DFT results

1. CoCu21Ge3 in Cmcm: DFT (r2SCAN) net magnetic moment 0.00 μB per atom
2. C3Bi2Se2 in P-3m1: DFT (r2SCAN) net magnetic moment 0.00 μB per atom